Calculated properties

When a Pca2_1 ZrO₂ (011) slab in vacuum (8 cation layers) (polar axis c, 1×2 cell, with 3 × (OH⁻ added on the positive face and H⁺ added on the negative face) per 76 Å² cell) is calculated with r2SCAN+rVV10 (remark: not checked against measurements; includes the effect of the field from its faces' net charge; it may have no barrier to the lower form; only metastable), the slab energy in excess of the bulk crystal and free H₂O at 0 K, divided by the total area of both surfaces is 1.114 J m⁻², the E − E_ref (ref.: bulk monoclinic P21/c with isolated H₂O at 0 K) is 363.7 meV per cation and the ΔE above the lowest-energy configuration found for the same film is 4 meV per cation. We ran r2SCAN+rVV10 on a freestanding polar orthorhombic (Pmn2_1) HfO₂ (011) slab with 5 cation layers (indexed on a 3.4 × 5.1 × 3.8 Å cell, with 1 × (OH⁻ added on the positive face and H⁺ added on the negative face) per 43 Å² cell, faces named by its polarization as cut) (remark: not checked against measurements; the film left that phase as it relaxed, and what it became depends on the search) and found that its slab energy in excess of the bulk crystal and free H₂O at 0 K, divided by the total area of both surfaces is 1.119 J m⁻² and its E − E_ref (ref.: bulk monoclinic P21/c with isolated H₂O at 0 K) is 413.4 meV per cation. We ran PBEsol on r2SCAN+rVV10 geometries on a Pca2_1 Hf₀.₅Zr₀.₅O₂ (111) slab in vacuum (5 cation layers) (polar axis c, Hf and Zr in alternate planes, at +3% biaxial strain, with 1 × (OH⁻ added on the positive face and H⁺ added on the negative face) per 48 Å² cell) (remark: not checked against measurements; includes the effect of the field from its faces' net charge) and found that its excess energy per surface area (mean of both faces, relative to the equally strained crystal and free H2O at 0 K) is 1.099 J/m², its energy relative to the bulk monoclinic (P21/c) phase without strain and free H2O at 0 K is 448.4 meV per cation and its reaction energy relative to the bare film per pair of charges added to the surfaces, with uptake of H₂O (negative if favorable) is -1.530 eV.